DFT results

Within HSE06 ΔSCF on r2SCAN+rVV10 geometries, a Ti atom (in C4H12N2Ti; bonded to 2 N, and to 3 O of the surface) of the adsorbed product of the step O-H* + O-Ti(NMe2)3* → (O)2Ti(NMe2)2* + HNMe2 (earlier: Ti(NMe2)4 binds at O-H and loses NMe2 as HNMe2) on hydroxylated (001) surface of anatase TiO2 with 4.7 terminal OH groups per nm² (coverage 0.78 × 10¹⁴ cm⁻²) (remark: not checked against measurements; the real surface's full reconstruction is left out; the product may have lower forms; less sure for a transition metal in a compound) is found to have a core-level Ti 2p3/2 binding-energy shift (relative to Ti bonded to 4 N in gaseous Ti(NMe2)4) of 1.86 eV. Within r2SCAN ΔSCF, the S_O-H_i associate in m-hafnia (charge +1, on the O site with 3 Hf at 2.04 to 2.14 Å, atom: S with 5 Hf at 2.37 to 3.20 Å and 8 O at 2.67 to 3.02 Å, part of the defect) (remark: such values missed their lab check, which had only other elements) is found to have a S 2p core-level shift with respect to S_O in the 0 charge state of 0.31 eV, an initial-state S 2p binding-energy shift with respect to the S_O defect with charge 0 of 0.32 eV and a final-state screening term in ΔEB(S 2p) relative to S_O(q = 0) of -0.01 eV. Within optB88-vdW//PBE0-D3(BJ), the gas-phase reaction Al(CH3CH(CH2)CH3)2Cl → AlH(CH3CH(CH2)CH3)Cl + CH3C(CH2)CH3 (remark: the same calculation in ωB97M-V missed its lab check) is found to have a ΔH_rxn at 298 K of 97.9 kJ mol⁻¹. Within HSE06 at r2SCAN's lattice, interstitial C in diamond cubic Si (space group Fd-3m) (charge -1, Cs symmetry) is found to have a C–Si separation averaged over 3 neighbours of the defect's carbon atom (64-site supercell, single-k-point sampling) of 1.782 Å.